DFT results

crystal	space group	method	remark	result
CaIrLa$_{3}$	P-1	r²SCAN	-	elastic stiffness constant C$_{24}$ -3.5 GPa; elastic stiffness constant C$_{25}$ -0.1 GPa; elastic stiffness constant C$_{26}$ 4.0 GPa; elastic stiffness constant C$_{34}$ 3.3 GPa; elastic stiffness constant C$_{35}$ 3.0 GPa; elastic stiffness constant C$_{36}$ -0.2 GPa
B$_{2}$GaIr$_{2}$	I4/mmm	r²SCAN	elastically unstable	elastic stiffness constant C$_{11}$ 226 GPa; elastic stiffness constant C$_{12}$ 297 GPa; elastic stiffness constant C$_{13}$ 197 GPa; elastic stiffness constant C$_{33}$ 448 GPa; elastic stiffness constant C$_{44}$ 115 GPa; elastic stiffness constant C$_{66}$ 89.1 GPa
Mg$_{12}$RuZn$_{6}$	R-3	r²SCAN	-	elastic stiffness constant C$_{15}$ 9.7 GPa
C$_{5}$Nb$_{4}$Ta	Immm	r²SCAN	-	elastic stiffness constant C$_{11}$ 592 GPa; elastic stiffness constant C$_{12}$ 132 GPa; elastic stiffness constant C$_{13}$ 228 GPa; elastic stiffness constant C$_{22}$ 692 GPa; elastic stiffness constant C$_{23}$ 131 GPa; elastic stiffness constant C$_{33}$ 593 GPa
InPS$_{4}$	P2$_{1}$/c	r2SCAN+rVV10	-	elastic stiffness constant C$_{11}$ 21.8 GPa; elastic stiffness constant C$_{12}$ 10.1 GPa; elastic stiffness constant C$_{13}$ 13.6 GPa; elastic stiffness constant C$_{22}$ 31.1 GPa; elastic stiffness constant C$_{23}$ 12.5 GPa; elastic stiffness constant C$_{33}$ 19.4 GPa
GeMg$_{4}$S$_{6}$	Cc	r²SCAN	-	elastic stiffness constant C$_{11}$ 69.1 GPa; elastic stiffness constant C$_{12}$ 32.7 GPa; elastic stiffness constant C$_{13}$ 23.0 GPa; elastic stiffness constant C$_{22}$ 52.3 GPa; elastic stiffness constant C$_{23}$ 23.8 GPa; elastic stiffness constant C$_{33}$ 72.2 GPa
BiMnO$_{5}$V	P-1	r2SCAN+U	-	elastic stiffness constant C$_{24}$ 3.9 GPa; elastic stiffness constant C$_{25}$ 3.6 GPa; elastic stiffness constant C$_{26}$ 2.7 GPa; elastic stiffness constant C$_{34}$ 1.5 GPa; elastic stiffness constant C$_{35}$ -20.8 GPa; elastic stiffness constant C$_{36}$ 10.2 GPa
Ba$_{2}$GeIn$_{2}$	C2/m	r²SCAN	-	elastic stiffness constant C$_{46}$ -0.1 GPa
In$_{3}$PdSn$_{2}$Sr$_{3}$	P-62m	r²SCAN	-	elastic stiffness constant C$_{11}$ 76.3 GPa; elastic stiffness constant C$_{12}$ 29.5 GPa; elastic stiffness constant C$_{13}$ 28.9 GPa; elastic stiffness constant C$_{33}$ 82.1 GPa; elastic stiffness constant C$_{44}$ 39.0 GPa
Mg$_{4}$STe$_{3}$	Pmn2$_{1}$	r2SCAN+rVV10	-	elastic stiffness constant C$_{11}$ 63.8 GPa; elastic stiffness constant C$_{12}$ 36.2 GPa; elastic stiffness constant C$_{13}$ 30.2 GPa; elastic stiffness constant C$_{22}$ 63.4 GPa; elastic stiffness constant C$_{23}$ 30.1 GPa; elastic stiffness constant C$_{33}$ 68.8 GPa
Ca2Cr2O7	P-1	r2SCAN+U	-	elastic stiffness constant C$_{44}$ 25.6 GPa; elastic stiffness constant C$_{55}$ 47.0 GPa; elastic stiffness constant C$_{66}$ 42.2 GPa; elastic stiffness constant C$_{14}$ -1.5 GPa; elastic stiffness constant C$_{15}$ -21.4 GPa; elastic stiffness constant C$_{16}$ -21.5 GPa
Tb6Ni2Sn intermetallic	Immm, #71	r²SCAN	-	elastic stiffness constant C$_{44}$ 23.9 GPa; elastic stiffness constant C$_{55}$ 22.9 GPa; elastic stiffness constant C$_{66}$ 22.5 GPa
Mg5Au2	Ibam	r²SCAN	-	elastic stiffness constant C$_{44}$ 11.3 GPa; elastic stiffness constant C$_{55}$ 25.8 GPa; elastic stiffness constant C$_{66}$ 42.0 GPa
F$_{2}$O$_{4}$V$_{3}$	Pmn2$_{1}$	r2SCAN+U	-	elastic stiffness constant C$_{11}$ 350 GPa; elastic stiffness constant C$_{12}$ 138 GPa; elastic stiffness constant C$_{13}$ 130 GPa; elastic stiffness constant C$_{22}$ 257 GPa; elastic stiffness constant C$_{23}$ 170 GPa; elastic stiffness constant C$_{33}$ 242 GPa
InLa$_{2}$Ru$_{2}$	C2/c	r²SCAN	-	elastic stiffness constant C$_{44}$ 32.9 GPa; elastic stiffness constant C$_{55}$ 32.3 GPa; elastic stiffness constant C$_{66}$ 32.6 GPa; elastic stiffness constant C$_{15}$ -6.7 GPa; elastic stiffness constant C$_{25}$ 7.4 GPa; elastic stiffness constant C$_{35}$ 3.6 GPa
Sc3NiSi3	C2/m	r²SCAN	-	elastic stiffness constant C$_{44}$ 89.6 GPa; elastic stiffness constant C$_{55}$ 74.1 GPa; elastic stiffness constant C$_{66}$ 79.6 GPa; elastic stiffness constant C$_{15}$ 2.4 GPa; elastic stiffness constant C$_{25}$ 1.3 GPa; elastic stiffness constant C$_{35}$ 3.1 GPa
Sr4SnTe5	I4	r2SCAN+rVV10	-	elastic stiffness constant C$_{11}$ 83.3 GPa; elastic stiffness constant C$_{12}$ 19.0 GPa; elastic stiffness constant C$_{13}$ 8.5 GPa; elastic stiffness constant C$_{33}$ 84.5 GPa; elastic stiffness constant C$_{44}$ 14.0 GPa; elastic stiffness constant C$_{66}$ 24.4 GPa
Au$_{4}$CaGe$_{2}$	C2/m	r²SCAN	-	elastic stiffness constant C$_{46}$ 0.3 GPa
CoNiV$_{6}$	Pm-3	r²SCAN	-	elastic stiffness constant C$_{11}$ 416 GPa; elastic stiffness constant C$_{12}$ 125 GPa; elastic stiffness constant C$_{44}$ 90.8 GPa
ZnCrAsO6	P42nm	r2SCAN+U	-	elastic stiffness constant C$_{11}$ 283 GPa; elastic stiffness constant C$_{12}$ 170 GPa; elastic stiffness constant C$_{13}$ 155 GPa; elastic stiffness constant C$_{33}$ 375 GPa; elastic stiffness constant C$_{44}$ 79.6 GPa; elastic stiffness constant C$_{66}$ 187 GPa
As$_{4}$CoRh$_{3}$	Pm	r²SCAN	-	elastic stiffness constant C$_{46}$ -2.5 GPa
SiTi$_{3}$	Pmmn	r²SCAN	-	elastic stiffness constant C$_{44}$ 52.3 GPa; elastic stiffness constant C$_{55}$ 98.6 GPa; elastic stiffness constant C$_{66}$ 81.2 GPa
CuC$_{5}$NH$_{5}$Cl$_{3}$	P-1	r2SCAN+rVV10	-	elastic stiffness constant C$_{24}$ -17.0 GPa; elastic stiffness constant C$_{25}$ -8.7 GPa; elastic stiffness constant C$_{26}$ 15.6 GPa; elastic stiffness constant C$_{34}$ -1.2 GPa; elastic stiffness constant C$_{35}$ 2.0 GPa; elastic stiffness constant C$_{36}$ 11.0 GPa
AuNaSn	Pnma	r²SCAN	-	elastic stiffness constant C$_{11}$ 63.8 GPa; elastic stiffness constant C$_{12}$ 25.7 GPa; elastic stiffness constant C$_{13}$ 40.4 GPa; elastic stiffness constant C$_{22}$ 82.2 GPa; elastic stiffness constant C$_{23}$ 55.1 GPa; elastic stiffness constant C$_{33}$ 92.0 GPa
CaCu$_{2}$Ge$_{2}$Sr	P-3m1	r²SCAN	-	elastic stiffness constant C$_{11}$ 116 GPa; elastic stiffness constant C$_{12}$ 51.5 GPa; elastic stiffness constant C$_{13}$ 46.5 GPa; elastic stiffness constant C$_{33}$ 57.9 GPa; elastic stiffness constant C$_{44}$ 34.1 GPa; elastic stiffness constant C$_{14}$ 2.3 GPa
GaLiO$_{2}$	Pna2$_{1}$	r²SCAN	-	elastic stiffness constant C$_{44}$ 53.0 GPa; elastic stiffness constant C$_{55}$ 44.6 GPa; elastic stiffness constant C$_{66}$ 53.9 GPa
AsCoZr	Pnma	r²SCAN	-	elastic stiffness constant C$_{11}$ 277 GPa; elastic stiffness constant C$_{12}$ 101 GPa; elastic stiffness constant C$_{13}$ 112 GPa; elastic stiffness constant C$_{22}$ 257 GPa; elastic stiffness constant C$_{23}$ 133 GPa; elastic stiffness constant C$_{33}$ 299 GPa
Mg$_{24}$Y$_{5}$	I-43m	r²SCAN	-	elastic stiffness constant C$_{11}$ 84.5 GPa; elastic stiffness constant C$_{12}$ 20.0 GPa; elastic stiffness constant C$_{44}$ 17.6 GPa
Ca$_{3}$Mg$_{4}$	I4/mmm	r²SCAN	-	elastic stiffness constant C$_{11}$ 42.1 GPa; elastic stiffness constant C$_{12}$ 15.7 GPa; elastic stiffness constant C$_{13}$ 22.9 GPa; elastic stiffness constant C$_{33}$ 39.9 GPa; elastic stiffness constant C$_{44}$ 28.0 GPa; elastic stiffness constant C$_{66}$ 26.6 GPa
HfNiScSi$_{2}$	C2/m	r²SCAN	-	elastic stiffness constant C$_{46}$ 15.4 GPa
Ge4Se3S	P-1	r2SCAN+rVV10	-	elastic stiffness constant C$_{24}$ -0.5 GPa; elastic stiffness constant C$_{25}$ 0.0 GPa; elastic stiffness constant C$_{26}$ 8.8 GPa; elastic stiffness constant C$_{34}$ -0.4 GPa; elastic stiffness constant C$_{35}$ 0.1 GPa; elastic stiffness constant C$_{36}$ 1.5 GPa
Ga$_{5}$Mg$_{2}$	I4/mmm	r²SCAN	-	elastic stiffness constant C$_{11}$ 103 GPa; elastic stiffness constant C$_{12}$ 62.3 GPa; elastic stiffness constant C$_{13}$ 25.6 GPa; elastic stiffness constant C$_{33}$ 137 GPa; elastic stiffness constant C$_{44}$ 37.7 GPa; elastic stiffness constant C$_{66}$ 33.2 GPa